DFT results

According to RPBE, BPS2O2 (space group C2) (remark: doubtful: it includes the strain energy of another functional's geometry) has a mixing enthalpy with respect to I-4 BPO$_{4}$ and I-4 BPS$_{4}$ of 148.1 meV/atom.